DFT results

an extra Ag atom in amorphous LaAlO3, charge +1, mean over cells' lowest sites / r²SCAN (remark: a learned potential made the glass) / q_Bader(Ag) 0.55 e / net magnetic moment (spin) 0.0 μB
MoO2I2* → MoOI2* + O* on Mo(321) precovered with 5.4 Al/nm², in-plane cell area 1.11 nm² / RPBE//rev-vdW-DF2 / apparent activation energy relative to the gas-phase reactant -3.28 eV / change in transition-state energy from the clean surface, with both energies relative to the gas 1.44 eV
Sr-substituted m-phase Hf0.5Zr0.5O2 (P21/c) with a Sr cation fraction of 6.25% and a compensating O-vacancy fraction of 3.12%, epitaxial constraint: polar phase (001), biaxial strain -2%, orientation of lowest energy for this phase, 1 SQS, Hf15Zr15Sr2O62 / HSE06 on r²SCAN+rVV10 geometries (remark: not checked against measurements) / relative energy (polar Pca2_1 film = 0) -25.8 meV per formula unit
Ag6 supported on trimethylsilylated α-cristobalite SiO2(101) with OSiMe3 and OH surface densities of 2.4 and 2.4 nm⁻², respectively, best structure from the search, no reaction with the substrate / rev-vdW-DF2 (remark: the same calculation in r2SCAN+rVV10 missed its lab check; an atom lies within the surface; may include a change of the surface itself; includes the cost of raising sunken adatoms to the surface) / Eb/n relative to isolated adatoms (positive = attractive) 1.28 eV
hydrogenated amorphous silicon carbonitride (SiCN:H) with 21% H (modelled as Si46N32C26H28), reaction Si-C + H2 → Si-H + H-C of one molecule with one Si-C bond, at one 1.9 Å bond picked for a low product, with the attacked Si bonded to 2 N and 2 C, and the leaving C to 3 Si at angles of 110° and 117° to the bond, at the transition state / r²SCAN+rVV10 (remark: the glass is a bond-switching model; other bonds change too) / ν_imag (rest of the glass frozen) 535 1/cm / distance between the attacked Si and the leaving C 3.37 angstrom / r(Si_attacked–H_mol) for the molecule's attacking atom 2.17 angstrom / internuclear distance r between the attacking and transferred H atoms of the molecule 0.78 angstrom / C(leaving)–H(transferred) distance 2.16 angstrom
antiferrodistortive SrTiO3, complex of a vacancy on the titanium sublattice and a hydrogen interstitial, charge -3, C1 but nearly Cs symmetry, atom: the defect's H, with 1 O as neighbours / r²SCAN (remark: the perfect host has unstable modes in r2SCAN) / H···O distance to the nearest acceptor that the O–H bond points toward 2.17 angstrom / D···A distance (O–H···O, nearest acceptor faced by the bond) 2.87 angstrom / O-H···O angle to the nearest acceptor that the O-H bond points toward 128 deg
Hf0.75Zr0.25O2 with the monoclinic P21/c structure and 3.12% cationic substitution by Ge, zero stress, one Hf23Zr8GeO64 special quasirandom structure (SQS) / LDA (remark: not checked against measurements) / energy relative to the polar o-phase (Pca2_1) -45.2 meV per formula unit
rock-salt phase of Al0.75Sc0.25N containing 8.33 at.% Be (cation basis) and 8.33 at.% O (anion basis), zero stress, one Al32Sc12Be4N44O4 special quasirandom structure (SQS) / LDA (remark: not checked against measurements) / a-axis length 4.129 angstrom
4H-SiC (P6_3mc, No. 186), complex of a beryllium-on-silicon substitution and a chlorine-on-carbon substitution, h site of C, k site of Si, net magnetization 0 μB in the +1 charge state and 1 μB in the 0 charge state, +1 charge state in a metastable structure / DD-r²SCAN (remark: such values missed their lab check) / Eem^vert (e⁻ capture, initial q = +1) 0.31 eV / vertical excitation energy from the defect level to the CBM, initial charge state 0 1.64 eV / vertical transition energy for radiative hole capture, initial charge state 0 1.86 eV / optical ionization energy (vertical) for hole detrapping from charge +1 3.20 eV
AlI3 on Al/Ni-terminated NiAl(110) with 2.4 dmap nm⁻² preadsorbed, 1.64 nm² cell, dmap: 1-dimethylamino-2-propoxide / RPBE//rev-vdW-DF2 (remark: the same calculation in rev-vdW-DF2 missed its lab check on clean surfaces; it may split as it lands; the layer has a lower arrangement that the search missed; the clean surface's cell may differ in width) / ΔE_ads relative to the clean surface (positive = weaker adsorption) 1.00 eV
alpha-BeO, boron-on-beryllium substitution, N↑ − N↓ equivalent to 0 μB at q = +1 and 1 μB at q = 0 / DD-r²SCAN (remark: one charge is never the lowest (negative U); one vibration describes it poorly; from an extrapolated curve; such barriers missed their lab check, and real ones can be far lower) / classical electron-capture energy barrier from the crossing of the configuration-coordinate curves, initial charge +1 0.27 eV / Marcus electron-capture barrier, q = +1 0.15 eV / Marcus-theory energy barrier to hole capture, initial charge 0 1.71 eV
amorphous gallium-zinc oxide (5:1 Ga:Zn), O atom (neighbours Ga at 1.88 Å (which has 5 O), Ga at 1.88 Å (5 O), Ga at 1.93 Å (5 O); 3.79 Å from the defect) at interstitial H (charge -1; as H on metal; nearest metals Ga at 1.6 Å, Ga at 2.1 Å, Ga at 2.5 Å, Ga at 3.0 Å and Ga at 3.7 Å) / LAK ΔSCF on r²SCAN geometries (remark: not checked against measurements; a learned potential made the glass; usually not the lowest form at this charge; includes a lasting rearrangement of the glass; without the cell's charged background, about 0.2 eV higher per unit of positive charge) / O 1s chemical shift in binding energy, referenced to the average of all O sites in the defect-free film -0.95 eV
Al-substituted m-phase Hf0.25Zr0.75O2 (P21/c) with an Al cation fraction of 6.25% and a compensating O-vacancy fraction of 1.56%, zero stress, one Zr23Hf7Al2O63 special quasirandom structure (SQS) / PBEsol (remark: not checked against measurements) / mean electronic dielectric constant 5.09
initially bare Cu(111), then modified (added Cl: 6.1 per nm²), recoil ejection of CuCl from the surface, kick along the outward normal to the group CuCl as a whole with ligands that it shared with its neighbours, which has 9 Cu-Cu and 2 Cl-Cu bonds to the surface and whose Cu lies 1.86 Å below the highest atom, 0.66 nm² cell at 0 K, one trajectory after a recoil of 6.766 eV / r²SCAN molecular dynamics / maximum atomic displacement in the slab as the CuCl clears the surface 3.15 angstrom
diamond (C), substitutional vanadium impurity, charge 0, spin 1/2, about D2d symmetry, nucleus: V with 12 C at 1.81 to 2.58 Å, part of the defect and with the most spin / PBEsol on HSE06 geometries (remark: not a gapped ground state in this method) / net unpaired spin inside the atomic Voronoi polyhedron 0.840 electrons
TiO2(101) (anatase, clean surface), ordered monolayer of the thiol C11H25NS (R-SH → RS* + H*, R = 11-aminoundecyl, H* on a surface anion), 2-molecule cell, 5.17 molecules/nm² / rev-vdW-DF2 (remark: this kind of calculation missed its lab check; protons moved, so the layer isn't quite the equation's product) / adlayer thickness from the outermost atom of the uncoated surface to that of the adsorbates, disregarding hydrogen 15.0 angstrom